DFT results

monoclinic Ba$_2$CeYTi$_2$N$_6$ in #4 was studied in r2SCAN meta-GGA (remark: the magnetic order is undecided), where its largest atomic magnetic moment equals 0.88 μ_B, its μ$_{0M}$ equals 0.06 T and its energy by which FM order is favored over the best competing order equals -1 meV per magnetic atom.
Within r²SCAN+rVV10, cubic K$_2$Ba$_2$Te$_3$ in #199 is found to have a G of 15 GPa and an elastic modulus (E) of 37 GPa.
PbHf2O5 in P21/c was studied in HSE06 hybrid DFT, where its computed minimum vertical gap between the valence and conduction bands equals 4.02 eV and its computed band gap in the presence of spin-orbit coupling equals 3.84 eV.
Within r2SCAN meta-GGA, orthorhombic LiAlMo$_2$N$_4$ in #58 is found to have a calculated density of 6.50 g/cc, a decomposition energy ΔE$_d$ (compound minus competing phases) of -40 meV/atom and a cohesive energy of 5.49 eV/atom.
cubic NaTbS$_2$ in #227 was studied in r2SCAN meta-GGA, where its calculated density equals 4.49 g/cc and its decomposition energy ΔE$_d$ (compound minus competing phases) equals -145 meV/atom.
the hexagonal BaLa$_2$O$_4$ (10$\bar{1}$0) surface in #186 was studied in r²SCAN+rVV10, where its γ$_{surf}$ equals 1.11 J/m².
Within r2SCAN meta-GGA, O₆PaRb₂Ta in Fm3̄m is found to have a G of 90 GPa and an elastic modulus (E) of 230 GPa.
Within r2SCAN meta-GGA, Sr5O4Te in Cmmm is found to have a self-trapping energy for holes of 0.04 eV and a self-trapped hole level depth of 0.58 eV.
Within r2SCAN meta-GGA, KCa3Ni3Ru6P9 in Fmmm is found to have a weighted surface energy of the Wulff shape of 0.60 J/m², a Wulff area fraction of the main facet family of 69 %, a flatness of the Wulff construction of 5.05, a Wulff shape elongation of 1, an ECS sphericity of 0.63 and a formation energy of a 5 nm nanoparticle of -0.751 eV/atom.
Within r2SCAN meta-GGA, cubic Ti$_2$MnRh in #225 is found to have a net spin moment of 0.00 μB/atom.
hexagonal PdW$_4$S$_8$ in #186 was studied in r2SCAN meta-GGA, where its net spin moment equals 0.00 μB/atom.
triclinic Sr$_8$ZrTi$_6$TeO$_{24}$ in #1 was studied in r²SCANh, where its mean atomic volume equals 12.6 Å^3/atom.
Within r²SCAN+U+rVV10, the (010) surface of GeMoO5 in P2/c is found to have an ionization potential of 8.47 eV.
hexagonal Ti$_3$Ga$_2$N$_2$ in #194 was studied in r2SCAN meta-GGA, where its bulk elastic modulus equals 163 GPa.
the orthorhombic SmWN$_3$ (0 1 0) surface in #33 was studied in r2SCAN meta-GGA, where its γ$_{surf}$ equals 1.59 J/m².
rhombohedral Mg$_7$Hg$_6$ReTe$_{14}$ in #146 was studied in r²SCAN+rVV10, where its calculated density equals 5.87 g/cc, its decomposition energy ΔE$_d$ (compound minus competing phases) equals 141 meV/atom and its cohesive energy equals 2.60 eV/atom.